* Sr-Ir-Pt-Al compound Sr₂IrPt₃Al₄ (space group #21), Ag_{Pt} (4-fold site), 1 out of 9: DFT-r2SCAN substitutional energy 2.17 eV
* Ru-Ir compound RuIr₃ (space group #139), Co_{Ru}, 1 out of 8: DFT-PBEsol (remark: doubtful) substitutional energy 0.20 eV
* monoclinic La₂SiO₅, Fe_{Si}, 1 out of 4: r²SCAN+rVV10 (remark: doubtful: it includes the strain energy of another functional's geometry) substitutional energy 5.77 eV
* Hf₂Ta₂CN₃ (space group #164), Nb_{Ta}, 1 out of 8: DFT-HSE06 substitutional energy -0.05 eV